Calculated properties

Calculations on NaCsSe (P4/nmm) with r2SCAN+rVV10 yield a net spin moment of 0.00 μB/atom. With r2SCAN+rVV10, we obtain for HgTl2Sb2Te5 (P3m1) a formation energy of -0.21 eV atom⁻¹.